First-principles data

When gaseous PCl2Br (name: bromodichlorophosphine) is calculated with G0W0@ωB97X-D3(BJ)//ωB97X-D3(BJ), the binding energy of occupied level 7 (counted from the highest, with levels of like energy grouped) is 15.3 eV and the binding energy of occupied level 8 (counted from the highest, with levels of like energy grouped) is 19.5 eV.